Calculations on the (10-10) surface of Mn5Co [P-62m] (11.1 Å film) with DFT (PBEsol) (remark: doubtful) yield a mean nearest-neighbour distance of 2.381 Å, a slab thickness d between the centres of the outermost atoms of 10.02 Å and a minimum nearest-neighbour distance of 2.354 Å.